First-principles data

Formula	Space group	Case	Theory	Hydrolysis energy (forming H<sub>2</sub>S) [eV per H₂O]
tetragonal SiS2	I-42d	anion: S	r²SCAN	-1.23
NaCl-type CdS	-	anion: S	r²SCAN	0.53